{"formula": "ScAg2Si2", "sg": "I4/mmm", "xc": "DFT-LDA", "remark": "doubtful: it includes the strain energy of another functional's geometry", "formation enthalpy [eV/atom]": -0.3}
{"formula": "Co1 Cu8", "sg": "I4/mmm", "xc": "r2SCAN meta-GGA", "crystal density [g/cm^3]": 9.118, "⟨d_NN⟩ [Å]": 2.529, "a [Å]": 7.590, "c-axis length [Å]": 3.587, "average nearest-neighbor distance at the 12-coordinate Cu site [Å]": 2.532}